| Compound | System | Functional | Remark | Segregation energy from a substitutional site in bulk NiSi2 (negative if bound) [eV] |
|---|---|---|---|---|
| Cl substituting for Si at the coincidence interface of Si-terminated NiSi2(111) with Ti-terminated TiN(111) | substituting on the most compressed Si site, one solute atom per 0.88 nm², matched at 7:12 surface cells, rotated by 10.9°, TiN strained by -2.8% and -2.8% | r²SCAN | not checked against measurements; an idealized interface, with no sites tried inside the TiN; the solute relaxes over 1 Å off that site | -0.90 |